Computed values

Calculations on fluorine as an impurity at the asymmetrical 70° (10 -6 -4 1)//(8 -6 -2 -9) boundary in h.c.p. ruthenium (lowest arrangement found, 7.94 solute atoms per nm²) with DFT-PBEsol (remark: not checked against measurements; the solute changed the boundary's structure; a lower structure may exist) yield a mean segregation energy per solute atom from the most favorable site in bulk Ru, negative if bound of -3.81 eV.